First-principles data

formula  symmetry  system  measured  theory  result
Al2 C1 Ti6  -  (111)-oriented slab, about 14 Å thick (on the ordered crystal's own axes), with Ga for the outermost Al  -  PBEsol+DMFT  max. long-lived d moment (PM state) 0.356 μ_B; largest instantaneous d-shell moment m_inst 1.642 μ_B
mercury indium sulfide (HgIn2S4)  Fd-3m  neutral vacancy on the sulfur sublattice, 28-atom cell  undoped HgIn2S4 (spinel, Fd-3m): band gap = 2.0 eV  r2SCAN+D4+SOC  calculated largest spacing between adjacent energy levels near the Fermi level 1.287 eV; calculated energy separation between the highest filled and lowest empty states 1.287 eV
Ir1 Ni5  Amm2  neutral vacancy on the iridium sublattice, 36-atom cell, Ni-rich  -  DFT (PBEsol)  formation energy 1.71 eV
Al2 Ca1 Pt1  -  (11-20)-oriented slab, about 9 Å thick (on the ordered crystal's own axes)  -  r2SCAN meta-GGA  workfunction 3.84 eV